Computed values

Q: What does r²SCAN give for an O atom (bonded to 2 In and 2 Zn; 3.04 Å from the defect) at interstitial H (charge -1; as H on metal; nearest metals Zn at 1.7 Å, Zn at 1.8 Å, In at 2.1 Å, Zn at 3.1 Å and Zn at 3.7 Å) in amorphous InZnO_x (In/Zn = 1/2) (remark: not checked against measurements; a learned potential made the glass; usually not the lowest form at this charge; without the cell's charged background, about 0.2 eV higher per unit of positive charge; with the core hole its sign may differ)?
A: The initial-state O 1s core-level shift (CLS) from the mean O binding energy in the defect-free film is 0.33 eV and the defect-induced initial-state shift in the O 1s binding energy of the same atom is -0.01 eV.

Q: What does r2SCAN + Landauer transport give for the Σ7 (111) twist grain boundary in fluorite NiSi2 (remark: this method missed its lab check on pure metals' clean boundaries)?
A: The RA is 3.89 fΩ m², the average electron reflection coefficient is 69.0 % and the specific Landauer conductance (per unit area) is 0.1773 ×10¹⁵ S/m².

Q: What does rev-vdW-DF2//r2SCAN+rVV10 give for the reaction HfCl4 → HfCl3* + Cl* on Ru(0001), with a quarter layer of O in hcp hollows (2×2) (1.01 nm² cell) (remark: r2SCAN+rVV10 missed its lab check on barriers)?
A: The transition-state energy relative to the adsorbed state is 0.39 eV and the ΔETS (vs. separated reactants) is -1.90 eV.

Q: What does LAK on r2SCAN geometries give for an O atom (bonded to 3 In at 1.99 to 2.08 Å) in amorphous In-Zn oxide (In:Zn = 5:1) (defect-free, quenched sample 1) (remark: such values missed their lab check; a learned potential made the glass)?
A: The ¹⁷O QCC (C_Q) is 4.72 MHz.

Task: estimate the r²SCAN result for the C(O)–Zr(Al) pair in sapphire (Al2O3) (charge -1, C1 symmetry, local vibrational mode: the highest of 2) (remark: its lab check passed, but had no case like this).
Answer: change in harmonic wavenumber when the defect's carbon-12 atom is replaced by carbon-13 -34.1 cm^-1

Task: estimate the scalar-relativistic PBE0 result for an isolated pair of neutral Cu and Ba atoms (lowest electronic state found, relative to the separate atoms) (remark: not checked against measurements).
Answer: V(r = 1.3 Å) 41.23 eV, V(r = 1.4 Å) 26.74 eV, V(r = 1.5 Å) 17.29 eV, V(r = 1.6 Å) 11.10 eV, V(r = 1.8 Å) 4.394 eV and V(r = 2 Å) 1.421 eV

Q: What does harmonic transition-state theory on rev-vdW-DF2 give for the elementary step MoO2Br2(ads) + H(ads) → MoO2Br(ads) + HBr(ads) on the Si-terminated (110) surface of Mo3Si (remark: this method missed its lab check on barriers; only an estimate, as no saddle converged)?
A: The log₁₀(k1/s⁻¹), forward step, per site with θ = 1 for each adsorbed reactant, T = 200 °C is -2.2, the log₁₀(k1/s⁻¹), forward step, per site with θ = 1 for each adsorbed reactant, T = 300 °C is 0.9, the log₁₀(k1/s⁻¹), forward step, per site with θ = 1 for each adsorbed reactant, T = 400 °C is 3.1 and the log10 of the site-normalized backward rate constant in s⁻¹ at unit coverages, 300 °C is 8.4.

Task: estimate the HSE06 on r2SCAN geometries result for an O atom (bonded to 1 In, 1 Ga and 1 Zn; 3.78 Å from the defect) at interstitial H (charge +1; as a hydroxyl; nearest metals Ga at 2.5 Å, Zn at 2.6 Å, Zn at 2.7 Å, In at 2.7 Å and Zn at 3.1 Å) in a-InGaZnO4 (remark: such values missed their lab check; a learned potential made the glass).
Answer: ¹⁷O QCC (C_Q) 3.43 MHz

Q: What does ωB97M-V//r2SCAN+rVV10 give for the reaction O-H* + HfCp(NMe2)3 → O-Hf(NMe2)3* + CpH (first ligand exchange) on α-cristobalite SiO2(101) with 4.9 single silanols per nm² (1.63 nm² cell) (remark: r2SCAN+rVV10 missed its lab check on barriers; a higher saddle may lie on the way; other bonds change too)?
A: The backward barrier from the adsorbed products is 1.41 eV.

Task: estimate the r2SCAN+rVV10 result for the reaction O-H* + HfCp(NMe2)3 → O-Hf(C5H5)(NMe2)2* + HNMe2 (HfCp(NMe2)3 = (cyclopentadienyl)tris(dimethylamido)hafnium) at a full inhibitor layer of methanethiol (bound by MeSH + OH* → CH3S* + H2O; 3.3 per nm²), less one molecule per cell, on amorphous HfO2 film surface with an areal OH density of 6.7/nm² (1.19 nm² cell) (remark: not checked against measurements; a spectator ligand has slipped on or left its metal; one patch of a glass that a learned potential made).
Answer: energy change of reaction from isolated reactants to adsorbed products -1.39 eV

Task: estimate the PBE0-D3(BJ) on r2SCAN+rVV10 geometries result for the reaction Si-O + NH3 → Si-NH2 + H-O of one molecule with one Si-O bond in MgSiO3 (amorphous) (lowest found in a search over such bonds) (remark: the same calculation in r2SCAN+rVV10 missed its lab check on reaction energies; a learned potential made the glass; the search is unsure in glasses with a metal; the attacked bond doesn't fully break).
Answer: ΔrE relative to the infinitely separated molecule and glass, negative if exoergic -0.23 eV

Q: What does r2SCAN-D4//ωB97X-D3(BJ) give for the gas-phase dissociation Mg(iPr-amd)2 → Mg(iPr-amd) + iPr-amd (iPr-amd: N,N'-diisopropylacetamidinato) (remark: not checked against measurements)?
A: The bond dissociation energy (BDE) at 0 K is 4.35 eV.

Task: estimate the transition-state theory on optB88-vdW//r2SCAN+rVV10 result for the reaction AlMe2(OiPr) → C5H12AlO* + H* (by C-H scission; AlMe2(OiPr) = isopropoxodimethylaluminium) at a full inhibitor layer of acetylacetone (enol) (bound by Hacac → C5H7O2* + ½ H2; 2.7 per nm²) on Cu(111) (clean surface) (1.48 nm² cell, gas at 10 Pa) (remark: not checked against measurements; the inhibitors move aside, over an unknown barrier; with estimated vibrations).
Answer: log₁₀ of the net reaction rate per surface site (s⁻¹) at 150 °C, side reactions ignored -13.4, log₁₀ of the net reaction rate per surface site (s⁻¹) at 250 °C, side reactions ignored -8.6 and log₁₀ of the net reaction rate per surface site (s⁻¹) at 350 °C, side reactions ignored -7.2

Task: estimate the r2SCAN-D4//PBE0-D3(BJ) result for the gas-phase reaction CrCp2 + HF → CrCpF + CpH (remark: not checked against measurements; the saddle lies below the separated products; a ground state's spin is unsure; the products need a change of spin; the barrier from the reactants' complex may be much higher).
Answer: HTS − ΣH(separated reactants) at 298 K, one step 69.8 kJ/mol

Task: estimate the HSE06-D3(BJ)//r2SCAN+rVV10 result for a neutral Si atom on Ge's site in Cl-passivated Ge(110) (1.36 nm² cell) (remark: r2SCAN+rVV10 missed its lab check; includes the strain of a crowded layer).
Answer: energy change on moving the atom from the sixth layer to the top layer -0.44 eV, segregation energy from the sixth atomic layer to the second atomic layer, negative if favourable -0.01 eV, 6th-to-3rd-layer segregation energy, negative when segregation is favoured -0.01 eV and E(layer 4) − E(layer 6) 0.00 eV

Task: estimate the PBEsol at r2SCAN's lattice result for the C(Si)–C(Si) pair in β-Si3N4 (charge +1, Cs symmetry, local vibrational mode: the highest of 5, mainly a stretch of N-C).
Answer: ω_harm 1304 cm^-1

Task: estimate the ωB97M(2)//PBE0-D3(BJ) result for the gas-phase reaction IrCp(cod) → Ir(cod) + Cp (cod: 1,5-cyclooctadiene) (remark: not checked against measurements).
Answer: BDE at 298 K 515.7 kJ/mol

Task: estimate the B3LYP-D4/C-PCM result for the intermediate in the aqueous cleavage of the Si-F bond of Si(OSiH3)2(OH)-F (a cluster model of fluorinated SiO2) by OH⁻ (3 further explicit waters, etchant at 1 mol/L, associative path; at this point: adduct).
Answer: Si–F distance to the leaving group 1.764 Å

Task: estimate the r²SCAN result for an O atom (neighbours In at 2.12 Å (which has 5 O), In at 2.15 Å (6 O), In at 2.39 Å (6 O), In at 2.40 Å (6 O)) in amorphous In-Zn oxide (In:Zn = 2:1) (defect-free, quenched sample 2) (remark: not checked against measurements; a learned potential made the glass).
Answer: initial-state O 1s core-level shift (CLS) from the mean O binding energy in the defect-free film 0.54 eV

Task: estimate the r²SCAN result for Ta(i) in hexagonal GeO2 (remark: the spin is unsure; a lower state may be missing; the guest may have taken a host atom's site).
Answer: N_unpaired (q = +4) 1, N_unpaired (q = +3) 0.0, N_unpaired (q = +1) 0.0 and m_loc(Ta), q = +4, PAW-sphere projection 0.03 Bohr magnetons

Q: What does ωB97M-V/SMD//B3LYP-D4 give for the first transition state in the aqueous cleavage of the Hf-N bond of Hf(OH)3-NHHf(OH)3 (a cluster model of the oxidised surface of a nitride of Hf) by HF2⁻ (3 further explicit waters, etchant at 1 mol/L, a path on which the metal first binds the new group; at this point: Hf-F forms)?
A: The WBI of the Hf–N bond to the leaving group is 0.51, the charge of the central Hf in Knizia's intrinsic atomic orbital scheme is 1.79 e, the intrinsic atomic orbital (IAO) charge of the departing nitrogen is -0.99 e and the Wiberg bond index of the forming Hf–F bond is 0.08.

Task: estimate the PBEsol result for tetragonal (P42/nmc) HfO2 with Sc on 6.25% of the cation sites and compensating vacancies on 1.56% of the O sites (clamped to the polar phase's (111) plane at +3% biaxial strain, in its own lowest orientation, one quasi-random Hf30Sc2O63 cell) (remark: the same calculation in r2SCAN+rVV10 missed its lab check; the tetragonal cell is distorted, and is tetragonal only on average).
Answer: mean static dielectric constant at fixed strain 28.6, static permittivity normal to the film at fixed strain, with its fourfold axis at about 55° to the film's normal 22.7, smallest principal static relative permittivity, strain-clamped 19.0, intermediate principal component of the static permittivity tensor (clamped) 25.2 and maximum principal value of the clamped static dielectric tensor (constant strain) 41.6

Q: What does LAK ΔSCF on r2SCAN geometries give for a Hf atom (bonded to 5 O at 1.99 to 2.13 Å; 2.1 Å from the defect's centre; 3.1 Å into the monoclinic HfO2(010) from the electrode's outer plane) at an O vacancy (1.6 Å into the monoclinic HfO2(010) from the electrode's outer plane) in a stack of m-HfO2(010) with TiN(001) top and bottom electrodes and 7.5 additional O atoms per nm² (remark: atoms' shifts narrowly missed their lab check; one small model of the interface; a lower structure may be missing; a final state screened by an electron from the metal, up to 1 eV under the poorly screened one; the frozen core made Hf's shifts 21% too large in test molecules)?
A: The Hf 4f core-level shift (CLS) referenced to the same atom in the defect-free cell is 0.21 eV.

Task: estimate the PBE0-D3(BJ)//ωB97X-D3(BJ) result for the gas-phase DI channel e⁻ + ZrHF3 → 2e⁻ + ZrHF2⁺ + F (remark: not checked against measurements).
Answer: thermochemical reaction threshold ΔE(0 K) 14.41 eV